We ran HSE06 on a substitutional Pt impurity in diamond-cubic Ge (Fd-3m, #227) (remark: an unsure finite-size correction; spin-orbit coupling matters here, and is left out; less sure for a partly filled d or f shell; this method missed its lab check) and found that its charge-state transition level (0/1-) referenced to the VBM is 0.50 eV and its charge-state transition level (0/1-) under the CBM is 0.26 eV. In the lab, Ge (Fd-3m) shows a defect level above the valence band of 0.04 eV (for Pt, acceptor) and a defect level below the conduction band of 0.23 eV (for Pt, acceptor).
We ran ωB97M-V//PBE0-D3(BJ) on the gas-phase reaction [GaMe2(OMe)]2 → 2 GaMe2(OMe) (remark: not checked against measurements) and found that its heat of dissociation at 298 K is 186.2 kJ mol⁻¹, its reaction Gibbs free energy at 298 K and 1 bar is 125 kJ mol⁻¹, its reaction Gibbs free energy at 500 K and 1 bar is 84 kJ mol⁻¹ and its reaction Gibbs free energy at 700 K and 1 bar is 44 kJ mol⁻¹.
When one impact of a neutral 6.8 eV Xe atom on bare Pt(111) slab (snapshot at maximum force on the projectile, 45° off normal, 0 K slab, initial line of flight 1.61 and 1.20 Å from two outermost-layer Pt atoms) is calculated with RPBE on r²SCAN geometries (remark: not checked against measurements; one trajectory, not a mean), the PE vs. resting slab + distant projectile is 2.38 eV.
We ran r²SCAN+rVV10 on the reaction Y-O + H2O → Y-OH + H-O of one molecule with one Y-O bond in amorphous Y2Si2O7 (at one 2.26 Å bond picked for a low product, with the attacked Y bonded to 8 O, and the leaving O to 1 Si and 2 Y at angles of 98° and 141° to the bond, at the transition state) (remark: a learned potential made the glass; other bonds change too; the attacked bond doesn't fully break; a higher saddle may lie on the way) and found that its imaginary-mode wavenumber with the rest of the host held rigid is 378 cm⁻¹, its d(Y–O) between the attacked and leaving atoms is 2.86 angstrom, its Y–O distance (attacked atom to the molecule's O) is 2.39 angstrom, its distance d(O–H) between the molecule's O and the H being transferred is 1.19 angstrom and its distance between the leaving O and the transferred H is 1.26 angstrom.
When the gas-phase reaction Si(iBu)(OMe)3 → Si(OMe)3 + iBu is calculated with ωB97M-V//PBE0-D3(BJ), the reaction enthalpy for bond cleavage at 298 K is 402.9 kJ mol⁻¹, the reaction Gibbs free energy at 298 K and 1 bar is 341 kJ mol⁻¹, the reaction Gibbs free energy at 500 K and 1 bar is 298 kJ mol⁻¹ and the reaction Gibbs free energy at 700 K and 1 bar is 255 kJ mol⁻¹.
We ran HISS on interstitial H near the interface of Si3N4 on Si(001) (0.3 Å into the Si from interface 2, bonded to 1 N at charge +1, bonded to 1 Si at charge -1) (remark: one site in one model; shallow levels aren't counted) and found that its equilibrium trap charge state with EF at Ev of Si is 1 e and its stable charge state with the Fermi level at the conduction band minimum of Si is -1 e.
We ran r²SCAN on GeTe (R3m, #160) (polar rhombohedral structure, in tension along [0001], other stresses relaxed) and found that its tensile Cauchy stress σ at a strain of 8.8% is 1.16 GPa, its tensile Cauchy stress σ at a strain of 10% is 1.20 GPa, its tensile Cauchy stress σ at a strain of 11% is 1.23 GPa, its tensile Cauchy stress σ at a strain of 12.5% is 1.19 GPa and its tensile Cauchy stress σ at a strain of 15% is 1.17 GPa.
When (Y, Nb) co-doped monoclinic HfO2 (P21/c) with 12.5% Y and 12.5% Nb on the cation sites (fully relaxed, single Hf24Y4Nb4O64 SQS) is calculated with PBEsol (remark: not checked against measurements), the shortest edge length of the pseudo-cubic unit cell is 5.114 angstrom, the intermediate pseudo-cubic cell parameter is 5.199 angstrom and the pseudocubic long-axis length is 5.283 angstrom.
When the 24 Ga atoms in amorphous InGaZnO4 of low density (5.24 g/cm³) (defect-free, quenched sample 5) is calculated with r²SCAN (remark: such values missed their lab check; a learned potential made the glass), the mean absolute ⁷¹Ga quadrupolar coupling constant C_Q over all sites is 14.8 MHz and the ⁷¹Ga QCC C_Q (mean magnitude over the 23 atoms with oxygen coordination number 4) is 14.9 MHz.
We ran r²SCAN+rVV10 on Mn adatom on a free-standing 1H-WS2 monolayer with a V_S2 column vacancy (top and bottom S of the same column missing) (at the relaxed adatom position) and found that its q_Bader(Mn) is 0.62 e, its Hirshfeld magnetic moment of Mn is 3.83 μ_B, its net spin magnetization is 3 μ_B and its distance of closest approach between Mn and W atoms is 2.60 angstrom.
When a Cl atom (bonded to Al, and to Mg of the surface; one of 2 alike) of intact adsorbed AlCl3 on pristine MgO(100) (surface coverage 0.71 nm⁻²) is calculated with r²SCAN on r²SCAN+rVV10 geometries, the Bader atomic charge q(Cl) in the electronic ground state is -0.83 e, the Bader charge of Cl with the core hole (hole charge included) is -0.02 e and the Bader electrons gained by the adsorbate upon core-hole creation (overestimates the charge transfer) is 0.12.
When interstitial C next to interstitial H in diamond cubic Si (Fd-3m) (charge 0, C1 symmetry, local vibrational mode: the 3rd highest of 7, a bend or wag of H across its bond to C) is calculated with PBEsol at r²SCAN's lattice, the harmonic frequency calculated in the 64-atom host supercell with one k-point is 878 cm⁻¹.
We ran HSE06 on Ga on Hf's site in HfZrO4 (Pc) (polar orthorhombic phase, Hf and Zr in alternate (001) planes, charge 0, spin 1/2, about C1 symmetry, nucleus: Hf with 7 O at 2.02 to 2.36 Å, 2.36 Å from the atom with the most spin) (remark: a lower, rearranged state exists; the isotropic part lacks core polarization) and found that its ¹⁷⁷Hf principal hyperfine coupling constant (smallest in magnitude) is -11.6 MHz, its ¹⁷⁷Hf A-tensor eigenvalue of intermediate magnitude is -12.3 MHz and its largest-magnitude principal value of the ¹⁷⁷Hf hyperfine tensor is -13.4 MHz.
When V_O close to the interface in SiO2/Si(001) model 2 (1.4 Å into the Si from interface 1, total charge 0, reaction: Si-Si + HF → Si-F + H-Si) is calculated with HISS (remark: one path at one site in one model; may include a change elsewhere in the stack; not checked against measurements), the IS energy referenced to the separated reactants, neutral site and gas-phase HF is -0.13 eV, the ETS relative to neutral site + HF(g) is 1.63 eV and the energy change from the isolated neutral site and gaseous HF to the final state is -0.54 eV.
We ran r²SCAN+rVV10 on Sc-doped wurtzite GaN with Sc on 41.7% of cation sites, filling adjacent (0001) planes one after another (variable-cell relaxation to zero stress, Ga28Sc20N48 supercell) and found that its Sc effective coordination number is 4.0, its average first-shell bond length of Sc is 2.057 angstrom, its Ga effective coordination number is 4.0, its average first-shell bond length of Ga is 1.979 angstrom, its N effective coordination number is 3.9 and its average first-shell bond length of N is 2.008 angstrom.
When the protolytic elimination of HCl from ZnCl2 + HI to form ZnClI in the gas phase is calculated with ωB97X-D3(BJ), the activation entropy at 298 K and 1 bar relative to the separated reactants on the singlet surface is -119.8 J/(mol K) and the zero-point energy correction to the activation enthalpy from separated reactants (singlet pathway) is -2.6 kJ mol⁻¹.
We ran HSE06 on a Si vacancy near the interface of SiO2 on the polar faces of 4H-SiC (1.3 Å into the 4H-SiC from interface 2, the C face, (000-1), of 4H-SiC against SiO2, at a site bonded to 4 C) (remark: one site in one model; the defect moves or rebonds away from this site; this method missed its lab check) and found that its +2/+1 trap level above the valence band edge of 4H-SiC is 1.19 eV, its EC − E(+2/+1) for 4H-SiC is 1.94 eV, its thermodynamic transition level ε(+2/+1) relative to the valence band maximum of amorphous SiO2 is 3.56 eV, its energy from the +2/+1 transition level up to the amorphous SiO2 CBM is 3.91 eV, its +1/-1 trap level above the valence band edge of 4H-SiC is 2.55 eV and its EC − E(+1/-1) for 4H-SiC is 0.58 eV.
We ran r²SCAN ΔSCF on r²SCAN+rVV10 geometries on a Si atom (bonded to 3 C and Cl) of intact adsorbed SiMe3Cl on bare β-Si3N4(0001) (coverage 0.67 per nm²) (remark: not checked against measurements; the surface is metastable, as it has a lower form; at best metastable, as a reacted form is lower) and found that its Si 2p3/2 XPS chemical shift vs. Si bonded to 3 C and one Cl in gas-phase TMCS is 0.60 eV, its initial-state part of the Si 2p3/2 shift (relative to Si bonded to 3 C and Cl in gaseous SiMe3Cl) is 1.80 eV and its final-state (screening) part of the Si 2p3/2 shift (relative to Si bonded to 3 C and Cl in gaseous SiMe3Cl) is -1.20 eV.
When SiClF3 adsorbed on Si-terminated Mo3Si(110) is calculated with rev-vdW-DF2 (remark: this method missed its lab check), the adsorption energy (negative values indicate binding) is -0.28 eV and the E_f (vs. HF(g), SiH4(g), HCl(g), H2(g)) is -4.91 eV.
We ran B2GP-PLYP-D3(BJ)//ωB97X-D3(BJ) on the TaF4(PH3) + F⁻ channel of DEA to gaseous TaF5(PH3) (remark: not checked against measurements) and found that its 0 K thermochemical limit for the reaction is 2.87 eV.
We ran r²SCAN+rVV10 on Co-substituted polar orthorhombic HfO2 with Co on 6.25% of cation sites and 3.12% of the O sites vacant to compensate it (fully relaxed, single Hf30Co2O62 SQS) (remark: not checked against measurements) and found that its lattice constant a is 5.214 angstrom, its lattice parameter b is 5.011 angstrom and its c-axis lattice parameter is 5.065 angstrom.
When an O atom (bonded to 3 Ga and 1 Zn; 2.92 Å from the defect) at an O vacancy (charge 0; the missing O was bonded to 2 Ga and 1 Zn; nearest metals Ga at 1.5 Å, Ga at 1.6 Å, Zn at 2.1 Å, Zn at 3.4 Å and Ga at 3.5 Å) in amorphous mixed oxide of indium, gallium and zinc in the atomic proportions 1:2:1 is calculated with LAK on r²SCAN geometries (remark: such values missed their lab check; a learned potential made the glass), the ¹⁷O quadrupole coupling C_Q (eQV_zz/h) is 3.86 MHz.
We ran r²SCAN on an In atom (bonded to 5 O; 3.83 Å from the defect) at an O vacancy holding one H (charge +1; as H on metal; the missing O was bonded to 1 In and 2 Zn; nearest metals Zn at 1.9 Å, In at 2.0 Å, Zn at 2.0 Å, In at 3.2 Å and Zn at 3.3 Å) in amorphous In-Zn oxide (In:Zn = 1:2) (remark: not checked against measurements; a learned potential made the glass; without the cell's charged background, about 0.2 eV higher per unit of positive charge; with the core hole its sign may differ) and found that its In 1s binding energy shift without final-state effects, relative to the In average in the defect-free film is 0.11 eV and its initial-state ΔBE(In 1s) vs. the same atom without the defect is 0.08 eV.
We ran rev-vdW-DF2 on the dissociation step *CCHC → *CHC + *C on the (111) facet of Ni (remark: this method missed its lab check) and found that its energy barrier for the surface reaction from the adsorbed initial state is 1.26 eV.
When the reaction NH3* + I* → NH2* + HI* on Si-terminated NiSi2(111) is calculated with r²SCAN+rVV10//rev-vdW-DF2 (remark: the same calculation in rev-vdW-DF2 missed its lab check; a lower minimum lies just before the saddle), the barrier height from the separately adsorbed reactants is 1.28 eV.
When CFCO adsorbed on Cu(111) is calculated with RPBE//rev-vdW-DF2 (remark: the same calculation in rev-vdW-DF2 missed its lab check), the E_f (vs. H2O(g), CH4(g), HF(g), H2(g)) is 6.04 eV.
We ran r²SCAN+rVV10//rev-vdW-DF2 on the elementary step BH2N(C(CH3)(NCH3))(CH3)* → BHN(C(CH3)(NCH3))(CH3)* + H* on the (0001) surface of cobalt (remark: not checked against measurements) and found that its surface reaction energy ΔE, each adsorbate in its own cell is 0.35 eV.
We ran r²SCAN on interstitial F at the coincidence interface of Si-terminated CoSi2(111) with Ru(0001) (most stable interstitial site, one solute atom per 0.86 nm², matched at 7:13 surface cells, rotated by 5.2°, Ru strained by 2% and 2%) (remark: not checked against measurements; an idealized interface, with no sites tried inside the Ru) and found that its segregation energy relative to an interstitial site in bulk CoSi2 (negative = favourable) is -1.16 eV.
When polar orthorhombic (Pca21) Hf0.5Zr0.5O2 with Ba on 3.12% of the cation sites and compensating vacancies on 1.56% of the O sites ((001) film at -3% biaxial strain, one quasi-random Zr16Hf15BaO63 cell, single domain, axis 1 the long one and 3 along the polarization as counted from fluorite) is calculated with PBEsol (remark: not checked against measurements), the elastic stiffness constant C11 is 439 GPa, the elastic stiffness constant C22 is 350 GPa, the elastic stiffness constant C33 is 388 GPa, the elastic stiffness constant C23 is 144 GPa, the elastic stiffness constant C13 is 142 GPa and the elastic stiffness constant C12 is 200 GPa.
We ran HSE06 ΔSCF on r²SCAN+rVV10 geometries on a C atom (bonded to 3 H and N; one of 6 alike) of gaseous (cyclopentadienyl)tris(dimethylamido)zirconium (ZrCp(NMe2)3) (isolated gas-phase molecule) (remark: its lab check passed, but lacked some of these elements) and found that its C 1s XPS binding energy on the vacuum scale with single-line experimental calibration is 290.79 eV and its C 1s XPS peak shift in binding energy, referenced to C with 4 bonded H neighbours in CH4 vapour is -0.05 eV.
We ran HSE06 on r²SCAN geometries on an O atom (bonded to 2 Ga and 1 Zn; to 3 Ga without the defect; 1.81 Å from the defect) at an O vacancy holding two H (charge +2; as one H on metal and a hydroxyl; the missing O was bonded to 2 Ga and 1 Zn; nearest metals Ga at 1.7 Å, Zn at 1.9 Å, Ga at 2.5 Å, Ga at 3.1 Å and In at 3.5 Å) in amorphous mixed oxide of indium, gallium and zinc in the atomic proportions 1:3:2 (remark: such values missed their lab check; a learned potential made the glass) and found that its ¹⁷O quadrupole coupling C_Q (eQV_zz/h) is 5.31 MHz.
When an O atom (bonded to 3 In at 2.07 to 2.10 Å) in amorphous In-Ga oxide (In:Ga = 2:1) (defect-free, quenched sample 2) is calculated with HSE06 on r²SCAN geometries (remark: such values missed their lab check; a learned potential made the glass), the ¹⁷O quadrupole coupling C_Q (eQV_zz/h) is 3.46 MHz.